Simulation summary

r2SCAN+rVV10 predicts that a CuInP2S6-type monolayer of CuBiP2Se6 at the transition state of uniform reversal with its dipole opposite to the polar form's (polar form with dipole up, applied vertical field D/ε0, positive upward, atoms fixed) (remark: not checked against measurements) has an energy relative to its polar form at 2 V/nm of 91.55 meV per 10-atom cell.